Computed values

The (100) facet of orthorhombic W2MoVO8 in Cmm2, No. 35 (10.2 Å film) was studied in DFT (r2SCAN) (remark: doubtful: differences from other cells or methods may come from unequal k-meshes, smearings or other settings), where its highest spin moment of any atom equals 1.380 μ_B.